Calculated properties

r²SCAN+rVV10 run on NiPdSn4 (P2_1/c), (010) face, t_film = 7.0 Å (remark: doubtful: the cells may differ in a second way, such as a distortion that only some of them made, so their differences needn't come from the stated change) finished: electronic DOS in a window of about ±0.2 eV centered on the Fermi energy = 0.280 states/eV per atom
r2SCAN meta-GGA run on La6P5S (C2/m), neutral vacant phosphorus site (VP) (site 2 of 3), supercell of 36 atoms finished: mean radial displacement of the defect's first coordination shell (positive outward) = 0.072 Å, largest displacement of a host atom = 0.077 Å
r²SCAN+rVV10 run on CaScCuSe3 (Cmcm), Ni substituting for Cu, 1 in 6 finished: total spin moment per cell = 1 Bohr magnetons, max. atomic spin moment m_s = 0.801 Bohr magnetons
PBEsol+D3(BJ) run on Cd2Zn3S5 (C2), (100) surface, 13.2 Å film finished: valence band maximum below the vacuum level = 5.59 eV